{"formula": "Ta4WC5", "sg": "C2/m", "xc": "DFT-PBEsol", "bulk modulus K [GPa]": 352}
{"formula": "LaHfAu2Ga2", "sg": "#38", "case": "neutral hafnium antisite on the gallium site, 24-atom cell, chemical potentials of the pure elements", "xc": "DFT-HSE06", "remark": "doubtful: it includes the strain energy of another functional's geometry", "energy of formation [eV]": 2.12}
{"formula": "ordered Sn0.25Si0.25Ge0.5", "sg": "#115", "case": "antimony on the tin site (site 1 of 2), with 25% antimony", "xc": "DFT-r2SCAN", "remark": "doubtful", "length of lattice vector c [Å]": 23.39}
{"formula": "RaAgSF(100) surface", "sg": "#129", "case": "6.4 Å thick", "xc": "DFT-HSE06", "theoretical direct gap Eg,dir [eV]": 2.363}